Simulation summary

At the r2SCAN level, Zr3PtN (space group Cmcm, #63) shows an elastic stiffness constant C11 of 301 GPa, an elastic stiffness constant C12 of 131 GPa, an elastic stiffness constant C13 of 119 GPa, an elastic stiffness constant C22 of 259 GPa, an elastic stiffness constant C23 of 122 GPa and an elastic stiffness constant C33 of 306 GPa.
At the r2SCAN level, MoRhP (space group P-62m, #189) shows a volume-normalized absorption cross section of a small nanosphere in water (400–700 nm) of 10 μm²/μm³ and a volume-normalized absorption cross section of a small nanosphere in water (700–1350 nm) of 3.1 μm²/μm³.